Simulation summary

C28H10F8Se4 [P21/c] by HSE06+D3 -> mean distance from the Se site to its 2 nearest neighbours 1.867 Å
C$_{2}$N$_{4}$O$_{4}$Se$_{3}$ [C2/c, monoclinic] by r2SCAN+D3(BJ) -> mean distance from the Se site to its 2 nearest neighbours 1.782 Å
C$_{26}$H$_{20}$N$_{2}$O$_{4}$Se$_{4}$ [C2/c, monoclinic] by rVV10 -> mean distance from the Se site to its 2 nearest neighbours 1.901 Å
C$_{18}$H$_{10}$Cl$_{2}$O$_{2}$Se$_{2}$ [P2$_{1}$/c, monoclinic] by HSE06+D3 -> mean distance from the Se site to its 2 nearest neighbours 1.887 Å
silicon diselenide (SiSe$_{2}$) [C2, monoclinic] by PBEsol -> mean distance from the Se site to its 2 nearest neighbours 2.292 Å
C6H9BrN2Se2 [C2/c] by HSE06+D3 -> mean distance from the Se site to its 2 nearest neighbours 1.884 Å